With r2SCAN molecular dynamics, we obtain for the recoil ejection of Cl from the surface of clean Ge(100)-p(2×2) buckled-dimer surface after addition of 1.6 HCl per nm² (T = 0 K, cell area A = 1.28 nm², E_recoil = 4.036 eV, outward and ⊥ surface, outermost Cl bound to 1 surface Ge, single trajectory) a force pulling the Cl back (at 13.11 fs) of 2.17 eV/Å, a force pulling the Cl back (at 24.1 fs) of 1.88 eV/Å, a force pulling the Cl back (at 41.7 fs) of 1.35 eV/Å, a force pulling the Cl back (at 61.5 fs) of 0.71 eV/Å and a force pulling the Cl back (at 85.7 fs) of 0.33 eV/Å.